First-principles data

- Li3Te2 (P-3m1): PET-OMAD-S (machine-learned potential) formation energy from the elements -0.78 eV per atom
- In3Pd2 (P-3m1), -2.4% biaxial strain in the (0001) plane, other dimensions held: r2SCAN (remark: doubtful: the k-mesh, or the interpolation on it, may be too coarse) elastic strain energy 18.08 meV atom⁻¹, mean in-plane stress σ∥ (positive = tensile) -6.593 GPa
- CaLuS2 (P6_3/mmc): PBEsol compression modulus 81 GPa
- AgBaPdSr (Amm2), +2% biaxial strain in the (001) plane: HSE06 atomic volume 32.9 Å3/atom
- ZnCd2SeTe2 (P3m1): PET-OMAD-S (machine-learned potential) elastic constant C44 15.13 GPa, VRH Poisson's ratio 0.335, polycrystalline longitudinal sound velocity 3.417 km/s, aggregate shear-wave velocity VS 1.703 km/s, θD from the mean sound velocity 182.8 K
- HfMoN2 (Pmmn): HSE06 formation energy from the elements -0.95 eV per atom
- AlFe2Zr2 (Immm), +3% uniaxial strain along [100]: EAM (force field) lowest zone-center optical phonon frequency (negative if imaginary) 65.43 cm-1
- Ti3Zn2Ga (P4/mmm): PBEsol+DMFT maximum PM-phase persistent d-shell moment 0.466 Bohr magnetons, largest instantaneous d-shell magnetic moment 1.767 Bohr magnetons, mass enhancement factor 1.431
- Rb2HfBr4I2 (C2/m): r2SCAN static dielectric constant κ 7.2
- HfSn2 (Cmcm), -1.5% biaxial strain in the (001) plane: AM05 atomic volume 21.7 Å3/atom
- Pb4Te2Br3Cl (Cm): r2SCAN+rVV10 hole effective mass (harmonic mean over directions) 0.757 m_e, frequency of the highest optical mode at Γ in the computed cell 154.8 cm-1, ΔE_mix vs. R-3m Pb2TeBr2 and R-3m Pb2TeCl2 1.402 meV atom⁻¹
- Nb4Ti (C2/m): PET-OMat-S (machine-learned potential) formation energy from the elements 0.01 eV per atom
- Au4BiIn2Sb2Sn3 (I-42m): PBEsol polycrystalline longitudinal sound velocity 2.986 km/s, aggregate shear-wave velocity VS 0.980 km/s, θD from the mean sound velocity 113.3 K
- BiInPTl (Cc): HSE06 formation energy from the elements 0.02 eV per atom
- Cu2IrZn (P4/mmm): HSE06 calculated band gap 0.00 eV
- BeMgSe2 (I-42d): r2SCAN lowest zone-center optical phonon frequency (negative if imaginary) 100.2 cm-1, orientation-averaged phonon thermal conductivity at 300 K 18.46 W m⁻¹ K⁻¹, lattice thermal conductivity perpendicular to the c axis at 300 K 19.18 W m⁻¹ K⁻¹, lattice thermal conductivity in the c direction at 300 K 17.03 W m⁻¹ K⁻¹, average lattice thermal conductivity of the isotopically pure crystal at 300 K 20.26 W m⁻¹ K⁻¹
- Mg4S5Se3Zn4 (R3m): r2SCAN hole effective mass (harmonic mean over directions) 0.490 m_e
- Co2NbSi2Ta (P-4m2), -1.5% biaxial strain in the (001) plane: PBEsol (remark: without LO-TO splitting) top zone-centre optical mode 377 cm-1
- AuS2Sc (P3m1): PET-MAD-S 1.6 (machine-learned potential) atomic volume 20.6 Å3/atom
- HfMg2N4Ti (P2/m), +1.5% uniaxial strain along [001], other dimensions held: B3PW91 calculated minimum vertical band gap 2.020 eV
- Al4BP5 (R3m): HSE06 formation energy from the elements -0.51 eV per atom
- Hg3SSe2 (P3m1), -2.4% uniaxial strain along [11-20], other dimensions held: Stillinger-Weber (force field) elastic strain energy 4.281 meV atom⁻¹, applied uniaxial stress (σ > 0 for tension) -2.135 GPa
- orthorhombic KNbO3, +2.25% shear strain between [001] and [100]: r2SCAN static dielectric constant κ 49.1; vs measured: unstrained KNbO3 (Amm2): static permittivity = 700 (293 K, approximate value)
- Ir2MnTa (I-4m2): rMS-RPBEl (remark: not the ground state) atomic volume 14.5 Å3/atom